Computed values

Formula; Symmetry; Case; Theory; Remark; Computed Eg [eV]; lab value
In3AsS3; Cm; uniaxial strain ∥ [001]: +3%; LDA; -; 0.0; -
Rb3Au2I; Immm; -; DD-r2SCANH; -; 4.4; -
ilmenite-type ZnGeO3; R-3; -; QSGW; -; 6.1; -
MgAl2SnO6; R3; +1.5% (0001) biaxial strain; PBE0-1/3; -; 6.5; -
FeNiP; P4/nmm; -; HSE06; doubtful; 0.0; -
HfRh2Ga; I4/mmm; -; r2SCAN+SOC; -; 0.0; -
PbHg4Se2Te3; I-4m2; -; HISS; -; 0.7; -
AgAl; Pmma; -; vdW-DF3-opt1; -; 0.0; -
Cd5S4Te; I-4; -; DSH; -; 2.3; CdS0.8Te0.2 (alloy, wurtzite, P63mc): optical gap = 2.0 eV (film, direct allowed transition, optical transmission)
LiCuSc2Se4; I-42m; under +5.4% shear between [100] and [001]; HSE06; -; 2.6; -
LiRh2Si; Immm; -; TM; -; 0.0; -
Pt10GaSn; P-1; -; r²SCAN; -; 0.0; -
CaLu2AlO; P4/mmm; constrained to the CaY2AlO lattice; HSE06; -; 0.0; -
Ge2MnSe4; R-3m; at 2 GPa; HSE06; -; 0.0; -
Si5GeP6; Cm; -; HSE06+D3(BJ); -; 0.5; -
Mg2ZnCdTe4; Pm; -2.4% (001) biaxial strain; HSE06; -; 2.4; -
TiHfCN; Pmm2; -; r2SCAN+SOC; -; 0.0; -
InGaAl4N3P3; Cm; uniaxial strain ∥ [100]: +3%; r2SCAN+D4; -; 0.4; -
MgAg2SnS4; I-4; -; vdW-DF-cx; -; 0.7; -
MgCdTeS; Pm; -; LDA; -; 0.8; -
CaGaH5; P2_1; -; HSE06; -; 3.3; -
Ga3Al2P2Sb3; R3m; +1% equibiaxial strain in (0001), other strain components zero; SCAN; -; 0.4; -
IrPS; P2_13; uniaxial strain ∥ [001]: +1.2%; GW (G0W0@HSE06); -; 2.5; -
SrHfPdAs2; I-4m2; -; HSE06; -; 0.3; -
InAlBSb3; Pmn2_1; -; B1WC; -; 1.0; -
Sc2GaAlN4; P4mm; -; HISS; -; 2.0; -
Rb2PbZnF6; Fm-3m; P = 7.5 GPa; PBEsol; -; 3.8; -
YTa2Ni2; I4/mmm; -; HSE06; -; 0.0; -
TiAlGe; P-62m; -; HSE06; -; 0.0; -
Mg2CdZnSeS3; Pm; -; HSE06; -; 3.0; -
Ba3Mg2As4; C2/m; P = 6 GPa; SCAN; -; 0.0; -
HgGa4Sb4S; R3m; constrained to the HgIn4Sb4S lattice; LDA; -; 0.0; -